LuMg2Zn4 [I4/mmm]; DFT (r2SCAN); wavenumber of the softest optical phonon 46 cm⁻¹; frequency of the highest optical mode at q = 0 neglecting LO–TO splitting 399 cm⁻¹; Lu Einstein frequency (other atoms held fixed) 78 cm⁻¹
rhombohedral TlI3 (thallium iodide) [#166]; r2SCAN+rVV10; wavenumber of the softest optical phonon -14 cm⁻¹; highest phonon frequency at Γ with the non-analytical term correction 167 cm⁻¹
Pb2PoSe [R-3m]; r2SCAN+rVV10; wavenumber of the softest optical phonon 20 cm⁻¹; highest phonon frequency at Γ with the non-analytical term correction 139 cm⁻¹
tetragonal Cs4BaI6 (cesium barium iodide) [#139]; r2SCAN+rVV10; wavenumber of the softest optical phonon 26 cm⁻¹; phonon ω_max 102 cm⁻¹
TlCuHfSe3 [Cmcm]; r2SCAN+rVV10; wavenumber of the softest optical phonon 32 cm⁻¹; highest phonon frequency at Γ with the non-analytical term correction 223 cm⁻¹; ν(Tl) for oscillation in unison with its own images 45 cm⁻¹
cubic Ba4PtSe3 (barium platinum selenide) [#221]; r2SCAN+rVV10; wavenumber of the softest optical phonon 43 cm⁻¹; highest phonon frequency at Γ with the non-analytical term correction 167 cm⁻¹
LiLaO2 [P4/nmm]; r2SCAN+rVV10; wavenumber of the softest optical phonon 33 cm⁻¹; highest phonon frequency at Γ with the non-analytical term correction 626 cm⁻¹; combined spectral width of the hyperbolic regions 350 cm⁻¹
KTlTe2 [I4/mcm]; r2SCAN+rVV10; wavenumber of the softest optical phonon 32 cm⁻¹; highest phonon frequency at Γ with the non-analytical term correction 153 cm⁻¹
orthorhombic CdZrO3 (cadmium zirconium oxide) [#62]; r2SCAN+rVV10; wavenumber of the softest optical phonon -23 cm⁻¹; highest phonon frequency at Γ with the non-analytical term correction 759 cm⁻¹
monoclinic HgSb2S4 [#12]; r2SCAN+rVV10; wavenumber of the softest optical phonon 32 cm⁻¹; highest phonon frequency at Γ with the non-analytical term correction 371 cm⁻¹; combined spectral width of the hyperbolic regions 239 cm⁻¹
monoclinic LaTiTaO6 (lanthanum titanium tantalum oxide) [#8]; r2SCAN+rVV10; wavenumber of the softest optical phonon 96 cm⁻¹; highest phonon frequency at Γ with the non-analytical term correction 832 cm⁻¹; combined spectral width of the hyperbolic regions 577 cm⁻¹; lowest polar transverse optical phonon frequency ωTO 104 cm⁻¹
InSb2S4I [C2/m]; r2SCAN+rVV10; wavenumber of the softest optical phonon 42 cm⁻¹; highest phonon frequency at Γ with the non-analytical term correction 298 cm⁻¹
triclinic Ti(SCN)2Cl2 [#2]; r2SCAN+D4; wavenumber of the softest optical phonon 25 cm⁻¹; highest phonon frequency at Γ with the non-analytical term correction 2150 cm⁻¹; combined spectral width of the hyperbolic regions 270 cm⁻¹; lowest polar transverse optical phonon frequency ωTO 37 cm⁻¹
K3SbS4 [I-43m]; r2SCAN+rVV10; wavenumber of the softest optical phonon 70 cm⁻¹; highest phonon frequency at Γ with the non-analytical term correction 378 cm⁻¹
Ni2RhH3 [I4/mmm]; DFT (r2SCAN); wavenumber of the softest optical phonon 67 cm⁻¹; frequency of the highest optical mode at q = 0 neglecting LO–TO splitting 1055 cm⁻¹; H Einstein frequency (other atoms held fixed) 579 cm⁻¹
Mg2Os(CN)6 [Immm]; r2SCAN+rVV10; wavenumber of the softest optical phonon 34 cm⁻¹; highest phonon frequency at Γ with the non-analytical term correction 2238 cm⁻¹; combined spectral width of the hyperbolic regions 293 cm⁻¹; lowest polar transverse optical phonon frequency ωTO 173 cm⁻¹